Computed values

With DFT-PBEsol, we obtain for Rb2PbGeBr6 (space group R-3) (at 3 GPa) (remark: doubtful) a mean clamped-ion dielectric constant of 5.943 and a n_avg (long-wavelength limit, mean over directions) of 2.438.
Calculations on ullmannite-type IrSbSe (space group P2_13, cubic) with N12 yield a mean clamped-ion dielectric constant of 18.25, a n_avg (long-wavelength limit, mean over directions) of 4.272 and a signed birefringence (n_ε − n_ω) of 0.000.
Calculations on Zn6HfO8 (space group Fm-3m, cubic) with DFT-PBEsol (remark: doubtful) yield a mean clamped-ion dielectric constant of 5.150 and a n_avg (long-wavelength limit, mean over directions) of 2.269.
With DFT-r2SCAN, we obtain for CsVN2 (space group Fd-3m, cubic) (remark: doubtful: two programs disagree under PBEsol) a mean clamped-ion dielectric constant of 12.99 and a n_avg (long-wavelength limit, mean over directions) of 3.604.
Calculations on FrTl2NbSe4 (space group I-42m) with DFT-r2SCAN yield a mean clamped-ion dielectric constant of 5.635, a n_avg (long-wavelength limit, mean over directions) of 2.374 and a signed birefringence (n_ε − n_ω) of -0.381.
Calculations on Rb6OTe2 (space group Fm-3m) (on the lattice of Cs6OTe2) with N12 (remark: doubtful) yield a mean clamped-ion dielectric constant of 4.250 and a n_avg (long-wavelength limit, mean over directions) of 2.061.
Calculations on NaVCl6 (space group R-3, rhombohedral) with DFT-r2SCAN (remark: doubtful) yield a mean clamped-ion dielectric constant of 4.418 and a n_avg (long-wavelength limit, mean over directions) of 2.102.
With DFT-PBEsol, we obtain for Na2TlGaSe6 (space group Cm) (remark: doubtful) a mean clamped-ion dielectric constant of 31.53 and a n_avg (long-wavelength limit, mean over directions) of 5.615.
Calculations on Cs3TlF4 (space group R3m, rhombohedral) with DFT-PBEsol yield a mean clamped-ion dielectric constant of 2.720, a n_avg (long-wavelength limit, mean over directions) of 1.649 and a signed birefringence (n_ε − n_ω) of 0.011.
With DFT-PBEsol, we obtain for zinc blende ZnS a mean clamped-ion dielectric constant of 6.095, a n_avg (long-wavelength limit, mean over directions) of 2.469 and a signed birefringence (n_ε − n_ω) of 0.000. Measurements on ZnS (F-43m) find an electronic permittivity of 5.2 (sphalerite) and a refractive index of 2.3 (β, 300 K). Measurements on ZnS (wurtzite, P63mc) find a size of the birefringence of 0.004 (single crystal, at 1400 nm).
Calculations on CsK2Na2H5 (space group C2/m, monoclinic) with r²SCAN+D3(BJ) yield a mean clamped-ion dielectric constant of 2.739 and a n_avg (long-wavelength limit, mean over directions) of 1.655.
Calculations on BiInS3 (space group R-3, rhombohedral) with DFT-PBEsol yield a mean clamped-ion dielectric constant of 11.49 and a n_avg (long-wavelength limit, mean over directions) of 3.390.